First-principles data

At the PBEsol level, C2SiSnY6 in Fm-3m shows a volume of 22.0 Å³ per atom.

According to PBEsol, AgCu in I4_1/amd has a bulk modulus of 139 GPa.

According to PBEsol, AsMg2Rb2Sb in P4mm has a density of 3.749 g/cm³, a mean distance to the nearest neighbour of 3.066 Å, a lattice constant a of 4.716 Å, a lattice constant c of 8.288 Å and a mean distance from the Rb site to its 13 nearest neighbours of 3.829 Å.

At the LDA level, Ga4P3Sb in I-42m shows a theoretical smallest direct gap of 0.828 eV.